Computed values

Q: What does HSE06 on r2SCAN+rVV10 geometries give for polar orthorhombic (Pca21) HfO2 with Sr on 6.25% of the cation sites and compensating vacancies on 3.12% of the O sites (clamped to the polar phase's (001) plane at +2% biaxial strain, in its own lowest orientation, one quasi-random Hf30Sr2O62 cell) (remark: not checked against measurements)?
A: The ΔE vs. polar Pca21 film is -12.6 meV per formula unit.

Q: What does PBEsol give for N diffusion along the Σ11 (113)[1-10] symmetric tilt grain boundary in fcc Ir (remark: the same calculation in r2SCAN missed its lab check)?
A: The E(substitutional N) − E(most stable N state there) is 0.90 eV and the energy of the N interstitial relative to the lowest-energy N configuration there is 0.00 eV.

Q: What does r2SCAN+rVV10 give for an individual zirconium adatom on the surface of monolayer 1T-HfS2 (remark: this method missed its lab check on metal adatoms; may depend on the cell and k-mesh)?
A: The adsorption energy referenced to the isolated gas-phase atom (negative if bound) is -4.857 eV.

Q: What does PBEsol ΔSCF on r2SCAN+rVV10 geometries give for a C atom (in C4H13N2Si; bonded to 3 H and C; one of 2 alike) of the adsorbed product of the step N-SiH2(NEt2)* + NH2 → N-SiH(NH2)(NEt2)* + H (earlier: SiH2(NEt2)2 binds at N-H and loses NEt2 as HNEt2) on β-Si3N4 (0001) facet functionalized with NH2 at 6.0/nm² and NH at 6.0/nm² (adsorption density 0.67 nm⁻²) (remark: not checked against measurements; the product may have lower forms)?
A: The C 1s CLS referenced to C bonded to 3 H and C in the free SiH2(NEt2)2 molecule is -0.99 eV.

Q: What does r2SCAN with semicore states give for a Ga atom (bonded to 4 O at 1.81 to 1.86 Å) (the 2nd highest in coupling of 3 such) in amorphous InGaO_x (In/Ga = 3/1) (defect-free, melt-quenched sample 7) (remark: such values missed their lab check; a learned potential made the glass)?
A: The quadrupole interaction constant C_Q of the ⁷¹Ga nucleus is -11.2 MHz.

Q: What does HSE06 ΔSCF on r2SCAN geometries give for La_Hf-Y_Zr in ordered Hf0.5Zr0.5O2 (space group Pc) (polar orthorhombic phase, Hf and Zr in alternate (001) planes, charge 0, atom: O with 1 Zr at 2.07 Å, 1 Hf at 2.15 Å, 1 La at 2.27 Å and 1 Y at 2.30 Å, 2.3 Å from the defect) (remark: such values missed their lab check)?
A: The oxygen 1s core-electron binding energy minus its value at the same site in the defect-free lattice is -0.45 eV and the O 1s core-level binding energy shift relative to the average over O sites in the perfect crystal is -0.22 eV.

Q: What does PBEsol ΔSCF on r2SCAN+rVV10 geometries give for an O atom (bonded to Ru; one of 2 alike) of intact adsorbed RuO4 on dimerized (100) surface of Si0.5Ge0.5 with (2×1) periodicity and one chlorine atom adsorbed on each dimer atom (adsorption density 0.82 nm⁻²) (remark: its lab check passed, but had no case like this; one random arrangement of the alloy; at best metastable, as a reacted form is lower; a bond of the surface opens; less sure, as electrons probably drifted into a level that the hole pulls down)?
A: The binding energy Eb of the oxygen 1s level with respect to the vacuum level of the surface without adsorbates (calibrated to one measured line) is 536.06 eV.

Q: What does transition-state theory on r2SCAN+rVV10 give for the reaction Si-C + CH3OH → Si-OCH3 + H-C of one molecule with one Si-C bond in amorphous SiOCN with 11 at.% H (Si40O40N18C10H14 model) (one typical bond, r = 1.84 Å, θ(Si–C–X) = 105°/109°/114°, nearest neighbors of attacked Si: 1 O and 3 C, of leaving C: 2 H and 2 Si) (remark: not checked against measurements; the glass is a bond-switching model; no tunnelling or back reaction)?
A: The log₁₀(k0/s⁻¹) at 900 °C, with the zero-point term absorbed into the prefactor k0 is 11.1.